Simulation summary

r²SCAN run on copper gallium tantalum oxide Cu8Ga7TaO16 [P1] finished: net magnetic moment μ = 0.0 μB per atom